Calculated properties

amorphous form of InGaZnO₄, Zn atom (bonded to 5 O; 2.81 Å from the defect) at an O vacancy holding one H (charge -1; as H on metal; the missing O was bonded to 3 In and 1 Zn; nearest metals Zn at 1.7 Å, In at 2.0 Å, In at 2.3 Å, In at 2.3 Å and Zn at 3.0 Å)
functional: r²SCAN
remark: not checked against measurements; a learned potential made the glass; it may ionize in a larger cell; metals trap two of the electrons, and in HSE06 such forms are almost never as stable as charge +1; without the cell's charged background, about 0.2 eV higher per unit of positive charge; with the core hole its sign may differ
ΔE_B(Zn 1s, initial state) with respect to the pristine-film Zn average: 0.01 eV
initial-state zinc 1s core-electron binding energy minus that of the same atom without the defect: -0.01 eV